r²SCAN+rVV10 predicts that monolayer SnSiS2 in the SnS structure, Si and S on top, Sn and S at the bottom (second-lowest form kept from a search in a 2×2 cell, on the polar form's lattice, space group P1) (remark: not checked against measurements; only roughly relaxed, and may have returned to the polar or another known form) has an unsigned electrostatic potential step across it of 0.83 V and a thickness t between the top and bottom planes of atoms of 3.23 Å.